DFT results

## monoclinic zirconia (space group #14), (Nb_Zr + Cl_O) complex, charge -1, spin 1/2, on the O site with 3 Zr at a mean 2.09 Å, about C1 symmetry, nucleus: Nb with 6 O at 2.12 to 2.34 Å and 1 Cl at 2.39 Å, part of the defect and with the most spin
DD-PBE0 on HSE06 geometries results
remark: not checked against measurements
eQV_zz/h of the ⁹³Nb nucleus: 38.9 MHz